First-principles data

[HLE17] (010) Rb₂CaBr₄ surface [C2/m], 10.8 Å thick film: ionization energy = 7.34 eV
[r2SCAN+D3(BJ)] (010) Cu₂ZnSiS₃Se surface [Cm], 14.8 Å thick film: ionization energy = 5.64 eV
[PBEsol] CuC₄N₂H₄Cl₂, neutral antisite carbon on the nitrogen sublattice (C_N) in a sheet, periodic cell with 26 atoms: ionization energy = 5.40 eV
[HSE06] (110) CaAgF₄ surface [I4₁/a], 8.1 Å thick film: ionization energy = 8.39 eV
[r2SCAN-L] Na5HCl4 [R-3m], (11-20) surface, 7.8 Å film: ionization energy = 5.05 eV
[HSE06] Ba₃IrO₆, (010) thin film, ~12 Å thick, indexed on the ordered crystal's axes, outermost O replaced by Se: ionization energy = 4.63 eV
[HSE06] (111) antifluorite Mg₂C surface, 9.4 Å thick film: ionization energy = 3.23 eV
[PBEsol] (112̄0) Rb₃OI surface [P6₃/mmc], 7.7 Å thick film: ionization energy = 2.27 eV